First-principles data

## oxygen atom at a regular site near the amorphous Al₂O₃/amorphous InGa₃Zn₂O₈ interface, 1.1 Å into the amorphous InGa3Zn2O8 from interface 1, total charge +1, reaction: O-H → H on another O, sought towards the channel's middle
DFT-r2SCAN results
remark: one path at one site in one model; an end point may not be fully relaxed; not checked against measurements
forward barrier height: 0.03 eV
reverse barrier: 0.03 eV
reaction energy: 0.00 eV

## an O vacancy near the interface of monoclinic HfO2(001) on amorphous SiO2, 0.2 Å into the monoclinic HfO2 from interface 1, total charge 0, reaction: the O vacancy + H2 → 2 H on its cations
r2SCAN+rVV10 results
remark: one path at one site in one model; not checked against measurements
forward barrier height: 0.73 eV
reverse barrier: 1.63 eV
reaction energy: -0.90 eV

## O vacancy near the interface of a-SiO₂ on ML MoS₂, 2.5 Å into the amorphous SiO2 from interface 1, total charge 0, reaction: Si-Si + H2O → Si-OH + H-Si
r2SCAN+rVV10 results
remark: one path at one site in one model; the reactants have a lower arrangement; not checked against measurements
forward barrier height: 1.03 eV
reaction energy: -2.32 eV

## an N dangling bond (backed by three Ga) near the interface of Al2O3 on GaN(0001), 1.1 Å into the GaN from interface 2, the N face, (000-1), of GaN against Al2O3, total charge 0, reaction: among the atoms of N• + H2, a step that breaks N-H and forms N-H
RPBE results
remark: one path at one site in one model; a more direct path may be much lower; not checked against measurements
forward barrier height: 0.53 eV
reverse barrier: 0.53 eV

## an O vacancy near the interface of amorphous Al2O3 on amorphous InGaZnO4, 1.6 Å into the amorphous InGaZnO4 from interface 2, total charge +2, reaction: H in the O vacancy + H on a nearby anion → the vacancy + H2
DFT-r2SCAN results
remark: one path at one site in one model; an end point may not be fully relaxed; the reactants have a lower arrangement; not checked against measurements
forward barrier height: 1.12 eV

## a Si dangling bond (backed by two Si and one O) near the interface of HfO2/SiO2 on Si(001), 0.6 Å into the Si from interface 1, the upper (001) face of Si against SiO2, total charge 0, reaction: Si-Cl + H2O → Si-OH + HCl
RPBE results
remark: one path at one site in one model; the bonds that change differ from those named; not checked against measurements
forward barrier height: 0.54 eV
reverse barrier: 3.55 eV
reaction energy: -3.01 eV

## two-Si-backed N dangling-bond trap near Si₃N₄ on polar-face GaN, 5.2 Å into the amorphous Si3N4 from interface 1, the Ga face, (0001), of GaN against Si3N4, total charge 0, reaction: N• + H2 → N-H + H
DFT-r2SCAN results
remark: one path at one site in one model; not checked against measurements
forward barrier height: 0.61 eV
reverse barrier: 0.71 eV
reaction energy: -0.10 eV

## O vacancy in the near-interface region of SiO₂ on polar-face 4H-SiC, 3.5 Å into the amorphous SiO2 from interface 1, the Si face, (0001), of 4H-SiC against SiO2, total charge 0, reaction: Si-Si + H2 → Si-H + H-Si
DFT-r2SCAN results
remark: one path at one site in one model; not checked against measurements
forward barrier height: 1.69 eV
reverse barrier: 2.98 eV
reaction energy: -1.29 eV

## SiO₂ on Si₀.₇₅Ge₀.₂₅(001) coherently strained to Si, Si dangling bond (backed by two Si and one Ge, a centre of the Pb family) near the interface, 0.9 Å into the Si0.75Ge0.25 from interface 1, total charge 0, reaction: Si• + H2 → Si-H + H
DFT-HSE06 results
remark: one path at one site in one model; the released atom ends up bonded, not free; this method missed its lab check
forward barrier height: 1.12 eV

## near-interface trivalent silicon (two N back bonds, one O back bond), Si₄O₅N₂ on Si(001), 1.9 Å into the amorphous Si4O5N2 from interface 1, total charge 0, reaction: Si-H + HCl → Si-Cl + H2
DFT-r2SCAN results
remark: one path at one site in one model; not checked against measurements
forward barrier height: 1.79 eV
reverse barrier: 2.08 eV
reaction energy: -0.29 eV

## single O vacancy in the near-interface region of an amorphous Al₂O₃/(2̄01)-oriented β-Ga₂O₃ structure, 0.7 Å into the amorphous Al2O3 from interface 2, total charge +1, reaction: H in the O vacancy → the vacancy + H on a nearby anion
DFT-r2SCAN results
remark: one path at one site in one model; not checked against measurements
forward barrier height: 2.45 eV

## regular Al-O bond near the interface of Al2O3 on Al0.25Ga0.75N(0001), 1.6 Å into the amorphous Al2O3 from interface 1, the Ga face, (0001), of Al0.25Ga0.75N against Al2O3, total charge 0, reaction: among the atoms of Al-O + HF, a step that breaks O-Al, Al-F, O-H and Al-F and forms O-H, O-Al, Al-F and Al-F
HISS results
remark: one path at one site in one model; a more direct path may be much lower; not checked against measurements
forward barrier height: 2.48 eV
reverse barrier: 0.40 eV

## SiO₂ on a Si(001) substrate (model #2), Si dangling bond (backed by three Si, a centre of the Pb family) near the interface, 1.2 Å into the Si from interface 2, total charge 0, reaction: Si-H + H2O → Si-OH + H2
DFT-r2SCAN results
remark: one path at one site in one model; a route with other bond changes is lower; not checked against measurements
forward barrier height: 1.81 eV
reverse barrier: 2.14 eV

## an As dangling bond (backed by two Ga and one Al) near the interface of Al2O3 on As-terminated GaAs(001), 1.0 Å into the GaAs from interface 2, the lower As-terminated (001) face of GaAs against Al2O3, total charge 0, reaction: As• + H2 → As-H + H
LC-ωPBE results
remark: one path at one site in one model; the released atom ends up bonded, not free; not checked against measurements
forward barrier height: 0.81 eV

## normal Al-O bond near the interface of a-Al₂O₃ on a-InGaZn₄O₇, 2.9 Å into the amorphous Al2O3 from interface 1, total charge 0, reaction: Al-O + H2O → Al-OH + H-O
DFT-r2SCAN results
remark: one path at one site in one model; the bonds that change differ from those named; more than one step, with one saddle converged; not checked against measurements
forward barrier height: 1.20 eV
reverse barrier: 0.77 eV

## normal In-O bond near the interface of a-Al₂O₃ on a-In₃GaZn₂O₈, 3.3 Å into the amorphous In3GaZn2O8 from interface 2, total charge 0, reaction: In-O + H2O → In-OH + H-O
r2SCAN+rVV10 results
remark: one path at one site in one model; an end point may not be fully relaxed; not checked against measurements
forward barrier height: 0.36 eV
reverse barrier: 0.70 eV
reaction energy: -0.34 eV

## threefold-coordinated Ge atom with one dangling bond and three Ge neighbours, near the interface between GeO₂ and Ge(001) (model no. 2), 0.2 Å into the Ge from interface 2, total charge 0, reaction: Ge• + H2 → Ge-H + H
DFT-r2SCAN results
remark: one path at one site in one model; the released atom ends up bonded, not free; not checked against measurements
forward barrier height: 1.42 eV
reverse barrier: 1.27 eV
reaction energy: 0.15 eV

## Si dangling bond (Ge, O, Si back bonds) near the interface in HfO₂/SiO₂/Si₀.₅Ge₀.₅(001) strained to match Si, 0.4 Å into the Si0.5Ge0.5 from interface 4, the lower (001) face of Si0.5Ge0.5 against SiO2, total charge 0, reaction: Si-H → bare Si + H in a nearby bond
DFT-r2SCAN results
remark: one path at one site in one model; the bonds that change differ from those named; the same calculation in HSE06 missed its lab check
forward barrier height: 2.75 eV
reverse barrier: 1.04 eV
reaction energy: 1.72 eV

## oxygen atom at a regular site near the amorphous HfO₂/amorphous InGa₃Zn₂O₈ interface, 6.3 Å into the amorphous InGa3Zn2O8 from interface 2, total charge +1, reaction: O-H → H on another O, sought towards the channel's middle
DFT-r2SCAN results
remark: one path at one site in one model; the start is hardly a minimum; the reactants have a lower arrangement; not checked against measurements
forward barrier height: 0.00 eV

## an O vacancy near the interface of amorphous HfO2 on amorphous In2O3, 1.0 Å into the amorphous HfO2 from interface 1, total charge +1, reaction: H in the O vacancy → the vacancy + H on a nearby anion
HISS results
remark: one path at one site in one model; not checked against measurements
forward barrier height: 1.80 eV
reverse barrier: 1.89 eV
reaction energy: -0.08 eV

## near-interface Si dangling bond backed by three Si, HfO₂ on Si(001), 0.6 Å into the Si from interface 1, the upper (001) face of Si against HfO2, total charge +1, reaction: Si-H + H in a bond of the channel → bare Si + H2
DFT-HSE06 results
remark: one path at one site in one model; this method missed its lab check
forward barrier height: 2.49 eV
reverse barrier: 1.84 eV
reaction energy: 0.65 eV

## V_O defect in the interface region of a-HfO₂ on a-In₃GaZn₂O₈, 1.2 Å into the amorphous HfO2 from interface 2, total charge +2, reaction: H in the O vacancy + H on a nearby anion → the vacancy + H2
HISS results
remark: one path at one site in one model; an end point may not be fully relaxed; may include a change elsewhere in the stack; the reactants have a lower arrangement; not checked against measurements
forward barrier height: 0.78 eV
reaction energy: 0.51 eV

## V_O defect in the interface region of a-La₂O₃ on a-SiO₂, 0.3 Å into the amorphous SiO2 from interface 1, total charge +1, reaction: H in the O vacancy → the vacancy + H on a nearby anion
DFT-r2SCAN results
remark: one path at one site in one model; not checked against measurements
forward barrier height: 1.90 eV
reverse barrier: 0.07 eV
reaction energy: 1.83 eV

## dangling bond on a Si atom with two Si-Ge bonds and one Si-O bond near the interface of a HfO₂/SiO₂ gate stack on Si₀.₇₅Ge₀.₂₅(001) pseudomorphically strained to Si, 0.4 Å into the Si0.75Ge0.25 from interface 4, the lower (001) face of Si0.75Ge0.25 against SiO2, total charge 0, reaction: Si-F + H2O → Si-OH + HF
r2SCAN+rVV10 results
remark: one path at one site in one model; not checked against measurements
forward barrier height: 2.51 eV
reverse barrier: 0.41 eV
reaction energy: 2.09 eV

## an O vacancy near the interface of amorphous Al2O3 on bixbyite In2O3(001), 0.1 Å into the amorphous Al2O3 from interface 1, total charge +1, reaction: H in the O vacancy → the vacancy + H on a nearby anion
HISS results
remark: one path at one site in one model; not checked against measurements
forward barrier height: 1.15 eV
reverse barrier: 1.41 eV
reaction energy: -0.27 eV

## V_O defect in the interface region of a-HfO₂ on a-Al₂O₃, 5.0 Å into the amorphous Al2O3 from interface 1, total charge +2, reaction: H in the O vacancy + H on a nearby anion → the vacancy + H2
DFT-r2SCAN results
remark: one path at one site in one model; not checked against measurements
forward barrier height: 1.18 eV
reverse barrier: 0.30 eV
reaction energy: 0.88 eV

## V_O defect in the interface region of a-ZrO₂ on a-Al₂O₃, 0.9 Å into the amorphous Al2O3 from interface 1, total charge +1, reaction: H in the O vacancy → the vacancy + H on a nearby anion
DFT-HSE06 results
remark: one path at one site in one model; not checked against measurements
forward barrier height: 3.05 eV

## O-vacancy defect near the interface of an amorphous SiO₂ film on amorphous InGaZnO₄ (model #2), 3.2 Å into the amorphous InGaZnO4 from interface 1, total charge +2, reaction: H in the O vacancy + H on a nearby anion → the vacancy + H2
DFT-HSE06 results
remark: one path at one site in one model; may include a change elsewhere in the stack; not checked against measurements
forward barrier height: 1.38 eV

## a Ge dangling bond (backed by two Ge and one O) near the interface of Al2O3 on Ge(001), 0.3 Å into the Ge from interface 2, the lower (001) face of Ge against Al2O3, total charge 0, reaction: Ge-H → bare Ge + H in a nearby bond
DFT-r2SCAN results
remark: one path at one site in one model; not checked against measurements
forward barrier height: 1.81 eV
reverse barrier: 0.40 eV
reaction energy: 1.42 eV

## V_O defect in the interface region of a-HfO₂ on a-InGaZnO₄, 0.5 Å into the amorphous InGaZnO4 from interface 2, total charge +2, reaction: H in the O vacancy + H on a nearby anion → the vacancy + H2
DFT-r2SCAN results
remark: one path at one site in one model; the reactants have a lower arrangement; not checked against measurements
forward barrier height: 0.48 eV
reaction energy: 0.24 eV